gas-phase electron-impact dissociative ionization e + CO(OH)2 → HOCO⁺ + OH + 2e, parent molecule: carbonic acid by CCSD(T)//ωB97X-D3(BJ) → thermochemical threshold energy at 0 K 12.78 eV
gas-phase dissociative ionization e⁻ + WO(OMe)2 → WO(OMe) + OCH3⁺ (rearranged) + 2 e⁻ by PBE0-D3(BJ)//ωB97X-D3(BJ) (remark: not checked against measurements) → thermochemical threshold energy at 0 K 11.98 eV
gas-phase electron-impact dissociative ionization e + HfO2 → HfO⁺ + O + 2e by r²SCAN-D4//ωB97X-D3(BJ) (remark: not checked against measurements) → thermochemical threshold energy at 0 K 13.60 eV
gas-phase dissociative ionization e⁻ + MoCp2(NH2) → MoCp2⁺ + NH2 + 2 e⁻ by PBE0-D3(BJ)//ωB97X-D3(BJ) (remark: not checked against measurements) → thermochemical threshold energy at 0 K 8.05 eV
gas-phase dissociative ionization e⁻ + PtCp(OH) → Pt(OH)⁺ + Cp + 2 e⁻ by B2GP-PLYP-D3(BJ)//ωB97X-D3(BJ) (remark: not checked against measurements) → thermochemical threshold energy at 0 K 13.01 eV
gas-phase ion-pair formation e⁻ + WPhCl5 → WCl5⁻ + Ph⁺ + e⁻ by r²SCAN-D4//ωB97X-D3(BJ) (remark: not checked against measurements) → thermochemical threshold energy at 0 K 6.64 eV
the gas-phase dissociative ionization e⁻ + NI2 → NI⁺ + I + 2 e⁻ by CCSD(T)//ωB97X-D3(BJ) (remark: not checked against measurements) → thermochemical threshold energy at 0 K 10.87 eV
gas-phase dissociative ionization e⁻ + ZrCl3(dmp) → ZrCl2(dmp) + Cl⁺ + 2 e⁻, dmp: 3-dimethylaminopropyl by ωB97M-V//ωB97X-D3(BJ) (remark: not checked against measurements) → thermochemical threshold energy at 0 K 17.89 eV
the gas-phase dissociative electron attachment e⁻ + V(OMe)2 → V(OMe)⁻ + OCH3 by PBE0-D3(BJ)//ωB97X-D3(BJ) (remark: not checked against measurements) → thermochemical threshold energy at 0 K 4.07 eV
the gas-phase dissociative electron attachment e⁻ + MeN=CH2 → H2CN + CH3⁻, parent molecule: N-methylmethanimine by CCSD(T)//ωB97X-D3(BJ) (remark: not checked against measurements) → thermochemical threshold energy at 0 K 2.99 eV
gas-phase ion-pair formation e⁻ + Si(nBu)F3 → SiF3⁻ + nBu⁺ (rearranged) + e⁻ by B2GP-PLYP-D3(BJ)//ωB97X-D3(BJ) (remark: not checked against measurements) → thermochemical threshold energy at 0 K 8.88 eV
gas-phase dissociative ionization e⁻ + Ru(allyl)Cl(CO) → Ru(allyl)(CO) + Cl⁺ + 2 e⁻ by B2GP-PLYP-D3(BJ)//ωB97X-D3(BJ) (remark: not checked against measurements) → thermochemical threshold energy at 0 K 17.00 eV
the gas-phase ion-pair formation e⁻ + P(O)H → PH⁺ + O⁻ + e⁻ by ωB97M-V//ωB97X-D3(BJ) (remark: not checked against measurements) → thermochemical threshold energy at 0 K 14.43 eV
gas-phase dissociative electron attachment e⁻ + Zn(tBu)2 → Zn(tBu)⁻ + tBu by B2GP-PLYP-D3(BJ)//ωB97X-D3(BJ) (remark: not checked against measurements) → thermochemical threshold energy at 0 K 1.53 eV
gas-phase dissociative electron attachment e⁻ + PO(OMe)2 → PO(OMe)⁻ + OCH3 by ωB97M-V//ωB97X-D3(BJ) (remark: not checked against measurements) → thermochemical threshold energy at 0 K 1.51 eV
electron-impact fragmentation of Ge(SiH3)3 gas into the anion Ge(SiH3)2⁻ and the cation SiH3⁺ by CCSD(T)//ωB97X-D3(BJ) (remark: not checked against measurements) → thermochemical threshold energy at 0 K 8.47 eV